pair of neutral Rb and Te atoms in vacuum, lowest electronic state found, head-on collision, by centre-of-mass energy by scalar-relativistic ωB97M-V (remark: not checked against measurements) => distance of closest approach (at 1000 eV) 0.695 Å, distance of closest approach (at 3000 eV) 0.4875 Å